At the r2SCAN level, an O atom (bonded to 2 In and 1 Ga; 3.40 Å from the defect) at interstitial H (charge -1; as H on metal; nearest metals Ga at 1.5 Å, In at 2.3 Å, Ga at 3.2 Å, In at 3.3 Å and Ga at 3.3 Å) in In-Ga-O in the amorphous phase (In:Ga at. ratio 1:1) (remark: such values missed their lab check; a learned potential made the glass; usually not the lowest form at this charge) shows a quadrupole coupling C_Q of ¹⁷O of 4.83 MHz and a field-gradient asymmetry η of 0.66.

According to ωB97M-V/SMD//B3LYP-D4, the aqueous cleavage of the In-P bond of In(OH)2(H2O)-PH2 (a cluster model of InP) by water (helped by NH3) (3 further explicit waters, etchant at 1 mol/L, hydrolysis) (remark: this method missed its lab check; the change with temperature is unreliable; the metal has fewer neighbors than in many solids, so may react far more easily than its film; the metal may hold too few waters; ωB97M-V's barriers on metals are below measured ones) has a log10 of the Eyring rate per bond in s⁻¹ (80 °C, 1 mol/L of etchant) of -2.1.

According to r2SCAN, the (10-10) SiO₂ surface (P3₁21) (α-quartz structure, 17.0 Å slab, a corrugated cut whose sides interlock by 1.15 Å, with O outermost on both sides, reconstructed in a cell of 7.31 × 7.31 Å at 96°, on one of the slab's two faces, for the Si atom 0.84 Å below the outermost atom) (remark: the slab may have begun to change phase, so it may depend on the thickness; may depend on the slab's thickness) has a Bader charge of 3.25 e and a shortest Si-O distance of 1.623 Å.

At the r2SCAN on HSE06 geometries level, N on O's site next to Sr on Zr's site in monoclinic ZrO2 (P21/c) (charge +2, spin 1/2, on the O site with 3 Zr at a mean 2.09 Å, about C1 symmetry, nucleus: Zr with 7 O at 2.01 to 2.35 Å, 3.15 Å from the atom with the most spin) shows a quadrupole coupling eQVzz/h of ⁹¹Zr of -37.9 MHz and a net spin on the atom (in its Voronoi cell) of 0.011 electrons.

According to r2SCAN, the Hᵢ-In_Zn associate in zinc-blende ZnSe (F-43m) (charge 0, C3v symmetry, local vibrational mode: the highest of 2, mainly a stretch of In-H) (remark: the neighbours' giving way would lower it by roughly 2%) has an anharmonic fundamental wavenumber (along this mode alone) of 1480 cm-1, an anharmonic first-overtone wavenumber of 2925 cm-1, an anharmonic fundamental wavenumber (with D in place of H) of 1058 cm-1, an anharmonic H/D wavenumber ratio of 1.399 and an anharmonic change of the wavenumber (from the harmonic one) of -2.4 %.

According to HSE06 on r2SCAN geometries, an O atom (neighbours Ga at 1.93 Å (which has 4 O), Ga at 1.93 Å (4 O), Zn at 2.08 Å (3 O), Zn at 2.23 Å (4 O); 4.88 Å from the defect) at an O vacancy holding one H (charge 0; as H on metal; the missing O was bonded to 1 Ga and 3 Zn; nearest metals Ga at 1.7 Å, Zn at 2.0 Å, Zn at 2.8 Å, Zn at 3.1 Å and Ga at 3.5 Å) in Ga-Zn-O in the amorphous phase (Ga:Zn at. ratio 1:2) (remark: a learned potential made the glass; the structure isn't a minimum in HSE06; it may ionize in a larger cell; this form is never the stable one in HSE06) has a net s spin on the atom (in its PAW sphere) of 0.012 electrons and a net p spin on the atom (in its PAW sphere) of 0.033 electrons.

At the PBEsol on HSE06 geometries level, Zr on Al's site next to interstitial H in α-Al2O3 (R-3c) (charge -1, spin 1/2, about C1 symmetry, nucleus: Al with 6 O at 1.85 to 2.01 Å, 3.44 Å from the atom with the most spin) shows a quadrupole coupling eQVzz/h of ²⁷Al of -5.43 MHz and a net spin on the atom (in its Voronoi cell) of 0.004 electrons.

At the rev-vdW-DF2 level, the band of the Zr-O stretch of O bonded to two Zn and Zr (mixed with the symmetric Zn-O stretch of O bonded to two Zn and Zr; one mode per cell) at the reacting site after the step O-ZrCl3* + H2O → O-ZrCl2(OH)* + HCl (earlier: ZrCl4 binds at O-H and loses Cl as HCl) on amorphous InGaZnO4 with 6.9 OH per nm² (1.2 nm² cell) (remark: not checked against measurements; one small patch, and a learned potential made the glass; other bonds also changed, which the equation doesn't show; the product may have lower forms) shows an infrared intensity (per cell, field normal to the surface) of 110 km/mol.